| Formula | Symmetry | Theory | Result |
|---|---|---|---|
| beta-tin Si | I41/amd | DFT (LDA) | N(E) within ~0.2 eV of E_F 0.352 states/eV per atom; ⟨v_F⟩ 12.59 10⁵ m/s; total energy with respect to the diamond structure 203.0 meV/atom |
| ε-TiH2 | I4/mmm | TPSS | N(E) within ~0.2 eV of E_F 0.375 states/eV per atom; ⟨v_F⟩ 2.492 10⁵ m/s |